## GaAl2As2Sb (Imm2)
BEEF-vdW results
energy of formation: -0.33 eV per atom

## Cs2InBr5 (P4/mmm)
DFT-HSE06 results
lattice constant a: 7.872 Å
lattice constant c: 5.528 Å
density: 3.781 g/cm³
mean distance to the nearest neighbour: 2.982 Å
mean distance from Cs to its 10 nearest neighbours: 3.927 Å